Simulation summary

Crystal & System & Functional & Remark & Mean cation q$_{Bader}$ (cation layer 1 from the surface, two-face average) [e] & Mean cation q$_{Bader}$ (cation layer 2 from the surface, two-face average) [e] & Mean cation q$_{Bader}$ (cation layer 3 from the surface, two-face average) [e] \\
\hline
a free-standing (111) film of 5 cation layers cut from monoclinic (P21/c) ZrO2 & in-plane lattice relaxed, with areas as cut, bare & r²SCAN+rVV10 & not checked against measurements & 2.63 & 2.67 & 2.67 \\
freestanding ($\bar{1}$11)-oriented monoclinic Hf$_{0.5}$Zr$_{0.5}$O$_2$ (P21/c) thin film with a thickness of 6 cation layers & Hf and Zr in alternate planes, bare & r²SCAN+rVV10 & not checked against measurements & 2.63 & 2.67 & 2.67 \\